DFT-r2SCAN predicts that CuGeO3 (P21/c) has an elastic constant C$_{46}$ of -4.5 GPa.

r2SCAN+rVV10 predicts that MFM-300(V(IV)) (C$_{16}$H$_{6}$O$_{10}$V$_{2}$) has an elastic constant C$_{11}$ of 48.9 GPa, an elastic constant C$_{12}$ of 47.0 GPa, an elastic constant C$_{13}$ of 18.6 GPa, an elastic constant C$_{33}$ of 130 GPa, an elastic constant C$_{44}$ of 24.7 GPa and an elastic constant C$_{66}$ of 22.5 GPa.

DFT-r2SCAN gives MoNi6Pt (Fmmm) an elastic constant C$_{44}$ of 139 GPa, an elastic constant C$_{55}$ of 56.0 GPa and an elastic constant C$_{66}$ of 146 GPa.

DFT-r2SCAN gives Mg$_{6}$Sn$_{2}$Si (Immm) an elastic constant C$_{11}$ of 103 GPa, an elastic constant C$_{12}$ of 25.9 GPa, an elastic constant C$_{13}$ of 18.4 GPa, an elastic constant C$_{22}$ of 98.9 GPa, an elastic constant C$_{23}$ of 25.1 GPa and an elastic constant C$_{33}$ of 105 GPa.